{"compound": "IrAl", "space_group": "Pm-3m", "system": "randomly placed Ir atoms on Al sites, 6.1 per 100 lattice sites, or 12% of the Al sites", "method": "r²SCAN on PBEsol geometries", "remark": "a cell changed shape, which a film might not allow", "density of states at the Fermi level [states/(eV atom)]": 0.32}
{"compound": "additional rhodium atom in the amorphous Mo₂C matrix", "system": "initial guess: largest voids, structure relaxed, mean across sites", "method": "PBEsol on r²SCAN geometries", "remark": "not checked against measurements; a learned potential made the glass", "incorporation energy with respect to bulk Rh [eV]": 0.68}
{"compound": "bare AlN(112̄0)", "system": "reaction Be (adatom) + Al (top layer) → Be (top layer) + Al (adatom) (incorporation of an adatom), 1.07 nm² simulation cell", "method": "r²SCAN+rVV10", "Bader charge of the Be atom (as an adatom) [e]": 0.31, "Bader charge of the Be atom (in the top layer) [e]": 1.71}
{"compound": "Cu(110) surface carrying 8.4 adsorbed hydrogen atoms per nm², with no termination before adsorption", "system": "in-plane supercell area: 0.72 nm2", "method": "r²SCAN+rVV10", "mean Bader charge of added H bonded to 3 Cu [e]": -0.30, "average H-Cu distance for added H with 3 bonded Cu neighbors [Å]": 1.728}
{"compound": "pristine RuAl (110) facet", "system": "C atom (bonded to 3 H and C) of intact adsorbed HNEtMe, surface coverage 1.00 nm⁻²", "method": "r²SCAN ΔSCF on r²SCAN+rVV10 geometries", "remark": "not checked against measurements", "core-level C 1s binding-energy shift (relative to C bonded to 3 H and C in gaseous HNEtMe, after adding the adsorbate-free surface's work function) [eV]": -0.94, "initial-state part of the C 1s shift (relative to C bonded to 3 H and C in gaseous HNEtMe, after adding the adsorbate-free surface's work function) [eV]": 1.66, "final-state (screening) part of the C 1s shift (relative to C bonded to 3 H and C in gaseous HNEtMe, after adding the adsorbate-free surface's work function) [eV]": -2.60}
{"compound": "TiN(100) (clean surface)", "system": "bis(cyclopentadienyl)ruthenium adsorbed on a full inhibitor layer of 3-hexyne (bound by hexyne → C6H9* + ½ H2; 2.8 per nm²), cell footprint 1.78 nm², gas pressure set to 10 Pa", "method": "transition-state theory on r²SCAN+rVV10", "remark": "not checked against measurements; its electronic state is in doubt; with estimated vibrations", "common logarithm of the fraction of sites occupied by the intact molecule at equilibrium at 250 °C, disregarding reactions": -6.8}
{"compound": "H-transfer step from adsorbed AlH₂ to the W(110) surface, AlH₂* → AlH* + H*", "method": "optB88-vdW//rev-vdW-DF2", "remark": "this method puts whole depositions too far uphill", "energy of reaction with all species adsorbed separately [eV]": -0.10}
{"compound": "bare Ru(0001) surface", "system": "reaction C2F3O2* → C2F3O* + O* at a full inhibitor layer of CF3COOH (bound by CF3COOH → C2O2F3* + ½ H2; 6.3 per nm²), 1.57 nm² periodic slab model", "method": "transition-state theory on r²SCAN+rVV10", "remark": "this method missed its lab check on layers' densities and losses; the products may lie far above their lowest places", "log10 of the backward rate constant (s⁻¹) at 250 °C": 9.0}